PBEsol ΔSCF on r2SCAN+rVV10 geometries gives a surface Zn atom (bonded to 3 O, and to C of the adsorbate; 1.7 Å below the adsorbate-free surface's top heavy atom) beside reacted MgCp2 (split into C5H5Mg (on O and Zn) and C5H5 (on In)) on bare amorphous InGaZnO4 (coverage 0.86 per nm²) (remark: its lab check passed, but had no case like this; one small patch, and a learned potential made the glass; its calibration, in a metal, may not carry over; other products may be lower) a Zn 2p3/2 binding energy (referenced to the vacuum level of the adsorbate-free surface, calibrated to one measured line) of 1027.37 eV.

PBEsol ΔSCF on r2SCAN+rVV10 geometries predicts that a surface Zn atom (bonded to 3 O and F, and to O of the adsorbate; 2.5 Å below the adsorbate-free surface's top heavy atom) beside reacted HCOOH (split into CHO2 (on Zn) and H (on O)) on fluorinated wurtzite ZnO(10-10), with 11.9 F per nm² (coverage 0.75 per nm²) (remark: its lab check passed, but had no case like this; the surface is metastable, as it has a lower form; its calibration, in a metal, may not carry over; other products may be lower) has a Zn 2p3/2 binding energy (referenced to the vacuum level of the adsorbate-free surface, calibrated to one measured line) of 1028.12 eV.